Calculated properties

Si₂H₆ adsorbed on OH-terminated amorphous SiO₂ (4.1 OH nm⁻²), coverage 0.69 per nm², intact | ωB97M-V//r2SCAN+rVV10 (remark: the same calculation in r2SCAN+rVV10 missed its lab check; one small patch, and a learned potential made the glass; the surface is metastable, as it has a lower form) | ΔE_ads (negative means binding): -0.56 eV